Simulation summary

PBEsol ΔSCF on r²SCAN+rVV10 geometries gives a Ta atom (in C8H24N4Ta; bonded to 4 N, and to N of the surface) of reacted Ta(NMe2)5 (split into C8H24N4Ta (on Al and N) and C2H6N (on Al)) on clean AlN(10-10) (coverage 0.59 per nm²) (remark: not checked against measurements; other products may be lower; less sure, as electrons probably drifted into a level that the hole pulls down; less sure for a transition metal in a compound) a Ta 4f7/2 XPS shift relative to Ta bonded to 5 N in pentakis(dimethylamido)tantalum vapor of 1.58 eV. DFT-r2SCAN gives the recoil ejection of AlF from the surface of initially bare Al(100), then modified (added F: 3.1 per nm²) (kick along the outward normal to the group AlF as a whole with ligands that it shared with its neighbours, which has 7 Al-Al and 1 F-Al bonds to the surface and whose Al lies 3.82 Å below the highest atom, 1.27 nm² cell at 0 K) (remark: this method missed its lab check on differences between elements' cohesive energies) a neutral AlF removal energy at frozen geometry of 4.93 eV. r²SCAN+rVV10 predicts that the band of the skeletal bend at CH bonded to two C and Ru (mixed with the bend of CH bonded to two C and Ru; skeletal bend at Ru bonded to five C and two O; the higher in wavenumber of 2 such; one mode per cell) at the reacting site before the step O-Ru(EtCp)* + N2H4 → O-Ru(NHNH2)* + EtCpH (earlier: Ru(EtCp)(dmpd) binds at O-H and loses dmpd as Hdmpd; dmpd = 2,4-dimethylpentadienyl) on hydroxylated (101) face of α-cristobalite SiO<sub>2</sub> with 4.9 OH nm⁻² present as single silanols (1.6 nm² cell) (remark: not checked against measurements) has an absolute IR intensity A per cell (E-field perpendicular to the surface) of 0.1 km/mol. LAK on r²SCAN geometries gives an O atom (bonded to 3 In and 1 Zn; 2.99 Å from the defect) at an O vacancy holding one H (charge +1; as H on metal; the missing O was bonded to 3 In; nearest metals In at 2.0 Å, In at 2.3 Å, In at 2.4 Å, In at 3.1 Å and In at 3.2 Å) in amorphous In-Zn-O with In:Zn = 2:1 (remark: such values missed their lab check; a learned potential made the glass; the structure isn't a minimum in HSE06; the sign means little, as η is near 1) a ¹⁷O C_Q of 3.21 MHz. TASK on r²SCAN geometries predicts that heavily doped InGaZnO<sub>4</sub> (R3m) in which 1.4×10²¹ rhenium atoms per cm³ replace 11.1% of the zinc atoms (crystal with Ga and Zn in separate layers, periodic array of neutral dopants, at the undoped r2SCAN lattice, site symmetry 1, no spin-orbit coupling) (remark: not checked against measurements; another form is close in energy, and other methods may prefer it) has a VBM shift upon doping, with host-core alignment of -0.142 eV, a spectral weight retained by the valence band edge of 68 %, a fraction of the valence band edge state on rhenium of 1.1 %, a valence band edge spin splitting (minority minus majority) of 0.058 eV, a CBM energy of the doped crystal relative to the pristine CBM, after alignment at the host cores of -0.007 eV and a CBM spectral weight of 81 %. optB88-vdW//rev-vdW-DF2 predicts that the loss of one Cl atom from adsorbed MoCl<sub>5</sub> to the Mo(321) surface, leaving MoCl<sub>4</sub>* and Cl*, at a CH<sub>3</sub> precoverage of 7.2 per nm² (1.11 nm² cell) (remark: the same calculation in rev-vdW-DF2 missed its lab check on clean surfaces' barriers; the layer rearranges into a higher form than its reference, and a lower one may exist; the search may have missed a lower arrangement of the layer) has a forward activation barrier from the adsorbed reactant of 0.23 eV and a transition-state energy relative to the gas-phase reactant of -2.29 eV. HSE06 at r²SCAN's lattice gives the Te-N pair (Te<sub>P</sub>–N<sub>P</sub>) in GaP (charge +1, Cs symmetry, local vibrational mode: the 3rd highest of 3) a harmonic mode frequency ω (64-site supercell, Brillouin zone sampled at one point) of 488 cm^-1. r²SCAN on HSE06 geometries predicts that a Tc-on-Zr substitution in monoclinic ZrO<sub>2</sub> in P2<sub>1</sub>/c, monoclinic (charge +2, spin 1/2, about C1 symmetry, nucleus: O with 1 Tc at 1.86 Å and 2 Zr at 2.26 to 2.29 Å, 1.86 Å from the atom with the most spin) has an e²qQ/h for ¹⁷O of -4.75 MHz and an atomic spin population (Voronoi partitioning) of 0.054 electrons. RPBE on r²SCAN geometries predicts that an Au atom inserted into amorphous Ir<sub>45</sub>Ta<sub>55</sub> (relaxed from the largest voids, mean over sites) (remark: not checked against measurements; a learned potential made the glass) has an E<sub>sol</sub> vs. bulk Au of 0.68 eV and a solution energy at the saddle point of the lowest-barrier hop, relative to bulk Au of 2.32 eV. PBEsol on HSE06 geometries predicts that the vacancy-W pair (V<sub>Zr</sub>–W<sub>Hf</sub>) in HfZrO<sub>4</sub> in Pc, monoclinic (polar orthorhombic phase, Hf and Zr in alternate (001) planes, charge -1, spin 1/2, about C1 symmetry, nucleus: O with 1 Hf at 2.12 Å, 1 Zr at 2.13 Å and 1 O at 2.22 Å, with the most spin) (remark: this charge is never the stable one) has an isotropic ¹⁷O hyperfine constant A<sub>iso</sub> of -25.6 MHz, an anisotropic ¹⁷O hyperfine coupling constant b (A∥ = a + 2b) of -102 MHz, an e²qQ/h for ¹⁷O of -10.7 MHz and an atomic spin population (Voronoi partitioning) of 0.682 electrons. transition-state theory with Eckart tunneling on PBE0-D3(BJ)//ωB97X-D3(BJ) gives the protonolysis reaction Pt(CH₃)Cl(CO)₂(g) + HCl(g) → PtCl₂(CO)₂(g) + CH₄(g) (remark: the same calculation in ωB97M-V missed its lab check on rates) a log₁₀ of the rate coefficient in cm³ molecule⁻¹ s⁻¹ at 100 °C in the high-pressure limit of -29.6, a log₁₀ of the rate coefficient in cm³ molecule⁻¹ s⁻¹ at 200 °C in the high-pressure limit of -26.1, a log₁₀ of the rate coefficient in cm³ molecule⁻¹ s⁻¹ at 300 °C in the high-pressure limit of -23.9 and a log₁₀ of the rate coefficient in cm³ molecule⁻¹ s⁻¹ at 400 °C in the high-pressure limit of -22.2. DFT-r2SCAN gives substitutional Cl on the O site in amorphous In-Ga-O (In:Ga = 1:1) (at an O site originally bonded to Ga at 1.83 Å, In at 2.09 Å, In at 2.10 Å, Fermi level at the conduction band minimum, against ½Cl2 and ½O2) (remark: a learned potential made the glass; not checked against measurements; one site in one model; includes a lasting rearrangement of the glass) an energy of formation for charge state +1 of 1.17 eV.